Calculated properties

- cubic K₂LaAtO₆ (space group Fm3̄m): DFT-HSE06 calculated band gap 2.42 eV
- C28H34CuN4O6 (space group P-1): r²SCAN+rVV10 volume 9.1 Å³ per atom